* P6₃mc phase of AlN with 1.39% of its aluminum atoms replaced by tin (6.7×10²⁰ cm⁻³), non-SOC calculation, ordered array of neutral impurities, host at its undoped r2SCAN lattice constants: TASK on r²SCAN geometries (remark: not checked against measurements) calculated mean position of the majority-spin Sn s level in the band gap with respect to the valence band top 3.99 eV, calculated lower band edge of the majority-spin Sn s defect band within the gap, above EV 3.93 eV, calculated top of the majority-spin Sn s level in the gap above the valence band edge 4.02 eV, occupation of the in-gap Sn s level in the majority-spin channel 100 %, percentage of the majority-spin Sn s in-gap level residing on the Sn atom 31 %